DFT results

an O vacancy near the interface of amorphous HfO2 on monolayer WSe2, 1.5 Å into the amorphous HfO2 from interface 2, at a site bonded to 3 Hf by HSE06+D3(BJ) (remark: one site in one model; one charge is only metastable; this method missed its lab check) -> energy separation from the monolayer WSe2 VBM up to the (+1/0) transition level 1.82 eV, transition level below conduction band of monolayer WSe2 (+1/0) -0.07 eV, E_t − E_v (+1/0), a-HfO2 4.11 eV, (+1/0) charge transition level below the CBM of amorphous HfO2 1.44 eV